the reaction CH3C(CH3)O* → CH3CCH3* + O* on W(110); r2SCAN+rVV10//rev-vdW-DF2 (remark: the same calculation in rev-vdW-DF2 missed its lab check); activation energy from the adsorbed reactant 0.21 eV; saddle-point energy with respect to the gaseous reactant -2.04 eV
cyclo[C(CC)CHCHC(CH)CHCH]* + O* → cyclo[C(C)CHCHC(CC)CHCH]* + OH* on Ru(0001); rev-vdW-DF2; carbon-hydrogen distance in the activated complex (bond being broken) 1.45 angstrom; H-O separation at the saddle point for the nascent bond 1.27 angstrom; imaginary frequency of the transition state (magnitude, rigid slab) 1576 cm^-1; Bader charge on the adsorbate in the transition state (net) -2.07 e; zero-point energy correction to the forward activation energy -0.15 eV
In-Ga-O in the amorphous phase (In:Ga at. ratio 1:2), O vacancy (charge +1; the missing O was bonded to 4 In; nearest metals In at 2.2 Å, In at 2.3 Å, In at 2.3 Å, Ga at 3.3 Å and Ga at 3.6 Å); HSE06 on r2SCAN geometries (remark: not checked against measurements; a learned potential made the glass; it may ionize in a larger cell; this form is never the stable one in HSE06); overall ESR hyperfine broadening from In, Ga and H nuclei (standard deviation σ) 310.9 mT; rms EPR linewidth ΔB_rms (whole pattern, In, Ga and H hyperfine structure, top-contributing nucleus left out) 137.3 mT; spin participation number divided by the number of atoms in the cell (N ≈ 180) 0.058
SiO2(101) (α-cristobalite, single SiOH: 4.9 nm⁻²), O atom (in Cl3HHfInO2; bonded to Hf and In) of the adsorbed product of the step In-O-H* + HfCl4 → In-O-HfCl3* + HCl (earlier: InMe3 binds at O-H and loses Me as CH4, then H2O replaces the grafted group's Me with OH, releasing CH4 (twice)), adsorption density 0.61 nm⁻²; PBEsol ΔSCF on r2SCAN+rVV10 geometries (remark: not checked against measurements; the product may have lower forms); O 1s core-level shift with respect to O bound to 2 H atoms in gaseous H2O -3.31 eV
ZnMe2 adsorbed on fluorinated α-Al2O3(0001), with 15.3 bridging F per nm², coverage 0.73 per nm², intact; r2SCAN+rVV10; energy cost of deforming the surface to its adsorbed geometry 0.00 eV; distortion energy of the adsorbate, E_dist,ads 0.00 eV; interaction energy of the deformed adsorbate and surface -0.30 eV; dispersion component of the adsorption energy from the nonlocal correlation functional -0.21 eV
reaction AlCpI* → AlI* + (Cp)* on Al-terminated Al3Ta(110); RPBE//rev-vdW-DF2 (remark: this method puts whole depositions too far uphill; the surface itself rearranges); reaction energy at infinite separation of the adsorbed species 0.32 eV
Si2N2O (Cmc21), C on N's site next to a vacancy of O, charge +2, spin 1/2, about C1 symmetry, nucleus: O with 2 Si at 1.62 Å, 2.81 Å from the atom with the most spin; PBEsol on HSE06 geometries; Fermi contact hyperfine coupling a_iso of ¹⁷O -3.73 MHz; oxygen-17 anisotropic hyperfine constant b, defined by A∥ = a + 2b -4.18 MHz; nuclear quadrupole coupling constant of ¹⁷O -4.82 MHz; net unpaired spin inside the atomic Voronoi polyhedron 0.026 electrons
monoclinic HfO2 (P21/c), Ru on Hf's site, charge 0, spin 1, about C1 symmetry, nucleus: Hf with 7 O at 2.04 to 2.22 Å, 3.16 Å from the atom with the most spin; HSE (remark: hardly checked against measurements for such a metal; the isotropic part lacks core polarization); hafnium-177 hyperfine interaction tensor eigenvalue closest to zero 8.53 MHz; ¹⁷⁷Hf A-tensor eigenvalue of intermediate magnitude 9.04 MHz; principal component of A(¹⁷⁷Hf) with the largest absolute value 10.4 MHz
free-standing (010) slab of monoclinic (P21/c) Hf0.5Zr0.5O2 with 6 cation layers, Hf/Zr alternating plane by plane, 2×1 in-plane cell, unpassivated; r2SCAN+rVV10 (remark: not checked against measurements); distance between cation planes 1 and 2, counting inward from the surface (average of top and bottom faces) 2.396 angstrom; distance between cation planes 2 and 3, counting inward from the surface (average of top and bottom faces) 2.656 angstrom; distance between cation planes 3 and 4, counting inward from the surface (average of top and bottom faces) 2.586 angstrom
dissociation of SiBrCl2* into SiCl2* and Br* on Si-terminated hexagonal MoSi2(10-11); RPBE//rev-vdW-DF2 (remark: not checked against measurements; the surface itself rearranges); reaction energy at infinite separation of the adsorbed species -0.66 eV
uncharged aqueous species [GeCl3(OH)], tetrahedral geometry, singlet state; ωB97M-V/SMD//B3LYP-D4 with no outer waters; lowest Ge–Cl bond order (Wiberg) 0.88; largest Wiberg index of any bond between germanium and chlorine 0.90; Ge–OH Wiberg bond index 0.81
non-polar orthorhombic (Pbcn) Hf0.5Zr0.5O2 with Gd on 3.12% of the cation sites and F on 1.56% of the anion sites, stress-free, one quasi-random Zr16Hf15GdO63F cell; r²SCAN (remark: not checked against measurements); minimum pseudocubic lattice parameter 4.969 angstrom; bpc (apc ≤ bpc ≤ cpc) 5.235 angstrom; max(apc, bpc, cpc) 5.727 angstrom
the gas-phase dissociative ionization e⁻ + MoF5(SMe) → MoF4(SMe)⁺ + F + 2 e⁻; ωB97M-V//ωB97X-D3(BJ) (remark: not checked against measurements); thermodynamic threshold energy at 0 K 12.29 eV
HCOOH adsorbed on Si(100)-(2×1) with one OH and one H per dimer, all OH on the same side of the row, intact molecule, surface coverage 0.85 nm^-2; rev-vdW-DF2//r2SCAN+rVV10 (remark: not checked against measurements; at best metastable, as a reacted form is lower in r2SCAN+rVV10); adsorption energy E_ads (negative = exothermic) -0.68 eV
anatase TiO2 with 1 Ta for Ti and 1 N for O in 8 formula units, lowest arrangement found, stress-free, space group Cm, the ideal anatase cell's axes a ≤ b, single domain at 0 K and fixed strain; r2SCAN+rVV10 with PBEsol's Born charges and ε∞ (remark: this method missed its lab check); dielectric constant along b between fields of ±1 MV/cm 64.9; field-induced polarization at 1 MV/cm along the b axis, for the stiffer field polarity 5.62 μC cm⁻²; stored energy density ∫E dP from 0 to 1 MV/cm along b, on the stiffer side of the P–E curve 2.75 J/cm³; induced polarization along b at 1 MV/cm for the field polarity with the larger response 5.70 μC cm⁻²; energy-storage density W at E = 1 MV/cm (E ∥ b, softer polarity) 2.82 J/cm³
the gas-phase dissociative electron attachment e⁻ + InMe(NMe2) → InMe + NMe2⁻; CCSD(T)//ωB97X-D3(BJ) (remark: not checked against measurements); thermodynamic threshold energy at 0 K 0.57 eV
SiBrI3* → SiBrI2* + I* on the Si-terminated C54-TiSi2(111) surface; harmonic transition-state theory on r2SCAN+rVV10//rev-vdW-DF2 (remark: the same calculation in rev-vdW-DF2 missed its lab check on barriers); log10 of the rate constant of the forward reaction in s⁻¹ at 200 °C 10.6; log10 of the rate constant of the forward reaction in s⁻¹ at 300 °C 11.0; log10 of the rate constant of the forward reaction in s⁻¹ at 400 °C 11.3; 300 °C reverse rate constant per site at unit coverages, log10(k/s⁻¹) 0.1; log10 γ at 300 °C, γ = reaction probability per gas-surface collision -0.8
B impurity at the Sigma 11 (113) symmetric tilt boundary about [1-10] in fcc Ir, on the Ir site under the strongest compression, 1 solute/0.86 nm²; r²SCAN (remark: this method missed its lab check; the solute relaxes over 1 Å off that site); solute segregation energy, referenced to an interstitial site in bulk Ir (negative values favour segregation) 0.52 eV
reaction Rh(CH2CHCHCH2)(Cp)* → Rh(cyclo[CCHCHCHCH])(CH2CHCHCH2)* + H* on Rh(211); rev-vdW-DF2 (remark: this method puts whole depositions too far uphill); reaction energy at infinite separation of the adsorbed species -0.98 eV
S substituting for Al at the metastable form of the coincidence interface of IrAl(110) with O-terminated α-quartz SiO2(0001), substituting on the most open Al site, one solute atom per 1.27 nm², matched at 10:6 surface cells, rotated by 0°, SiO2 strained by 1.4% and -0.6%; r²SCAN (remark: not checked against measurements; an idealized interface, with no sites tried inside the SiO2; the partner has distorted; the clean interface may be only metastable; the host has moments that may be an artifact; the solute relaxes over 1 Å off that site); energy of the segregated solute minus that of the solute on a substitutional site in bulk IrAl -2.90 eV
gaseous GaCl(NEt2)⁻, singlet, anion of: chloro(diethylamido)gallium; ωB97X-D3(BJ); zero point energy (ZPE) 3.781 eV
H interstitial in amorphous In-Ga-O (In:Ga = 1:5); HSE (remark: a learned potential made the glass; the activation energy is too high, to judge by measurements); standard deviation among samples of the long-range migration barrier measured from the deepest site, charge +1 0.15 eV
*CH3C(O)NC + *O → *CH2C(O)NC + *OH on Ni(111); rev-vdW-DF2; carbon-hydrogen distance in the activated complex (bond being broken) 1.60 angstrom; H-O separation at the saddle point for the nascent bond 1.11 angstrom; imaginary frequency of the transition state (magnitude, rigid slab) 508 cm^-1; Bader charge on the adsorbate in the transition state (net) -1.41 e; zero-point energy correction to the forward activation energy -0.16 eV
SiH3(NiPr2) on unpassivated NiSi(010) in Pnma notation (short axis = b), intact molecule, surface coverage 0.89 nm^-2; rev-vdW-DF2 (remark: not checked against measurements; may include a relaxation of the slab itself; the thin slab distorts; the surface is metastable, as it has a lower form); adsorption energy E_ads (negative = exothermic) -1.47 eV
the gas-phase ion-pair formation e⁻ + AlMe(NH2) → AlMe⁺ + NH2⁻ + e⁻; CCSD(T)//ωB97X-D3(BJ) (remark: not checked against measurements); thermodynamic threshold energy at 0 K 10.07 eV
process CoI(g) + e⁻ → Co⁺(g) + I(g) + 2e⁻; CCSD(T)//ωB97X-D3(BJ) (remark: not checked against measurements; includes a large, rough spin-orbit shift); thermodynamic threshold energy at 0 K 10.24 eV
gaseous AlH2(vinyl), name: dihydrido(vinyl)aluminium; ωB97X-D3(BJ); q_Hirshfeld(Al) 0.52 e; Hirshfeld charge on each terminal H atom bonded to the central Al -0.16 e; Hirshfeld (stockholder) charge on the ethenyl ligand -0.19 e
the bcc Mo(110) / 28.3 O atoms per nm² / bcc W(110) junction, listed from the bottom up, strained by up to 0.3%, close-packed rows parallel; r²SCAN (remark: this method missed its lab check; an idealized interface; the parted faces rebuild); separation energy per unit area at the weakest plane 0.88 J/m^2
amorphous InGaZnO_x (In/Ga/Zn molar ratio 2/1/3), In atom (neighbours O at 2.08, 2.14, 2.19, 2.21, 2.31 and 2.41 Å; nearest metal Zn at 2.99 Å; 4.99 Å from the defect) at an O vacancy (charge +1; the missing O was bonded to 2 In, 1 Ga and 1 Zn; nearest metals In at 1.9 Å, Zn at 2.2 Å, Ga at 2.3 Å, In at 2.8 Å and Zn at 3.7 Å); HSE06 on r2SCAN geometries (remark: a learned potential made the glass; this form is never the stable one in HSE06); s-channel spin population in the atom's projector augmented-wave sphere 0.005 electrons; p spin population ρp inside the atom's PAW sphere 0.003 electrons; d spin density integrated over the atom's PAW sphere 0.001 electrons
single Li atom on freestanding pristine monolayer MoTe2 in the 1H phase; HSE06+rVV10 on r2SCAN+rVV10 geometries (remark: not checked against measurements); cross-layer diffusion barrier starting at the landing site 1.34 eV
amorphous InGaZnO_x (In/Ga/Zn molar ratio 4/2/3), O atom (bonded to 2 Ga and 1 Zn; 3.93 Å from the defect) at interstitial H (charge -1; as a hydroxyl; nearest metals Ga at 2.4 Å, Zn at 2.6 Å, Zn at 2.8 Å, In at 2.9 Å and Ga at 3.0 Å); HSE06 on r2SCAN geometries (remark: such values missed their lab check; a learned potential made the glass; metals trap two of the electrons, and in HSE06 such forms are almost never as stable as charge +1); NQCC C_Q for ¹⁷O 4.57 MHz
subsurface interstitial P under the Al-terminated RuAl(100) surface, 1.4 P atoms/nm², most stable site 2.15 to 4.3 Å deep; BEEF-vdW on rescaled rev-vdW-DF2 geometries (remark: the same calculation in rev-vdW-DF2 missed its lab check on pure metals; metastable, as a structure with a displaced host atom lies over 1 eV lower); formation energy of absorbed P from gas-phase PH3 with 3/2 H2(g) as by-product (negative means exothermic) 2.70 eV; energy relative to the P adatom 4.07 eV